DFT results

amorphous InGaZnO4 of low density (5.53 g/cm³), In atom (bonded to 5 O at 2.07 to 2.20 Å), defect-free, quenched sample 8 by LAK on r2SCAN geometries (remark: such values missed their lab check, which had only other elements; a learned potential made the glass) => quadrupole coupling C_Q of ¹¹⁵In 45 MHz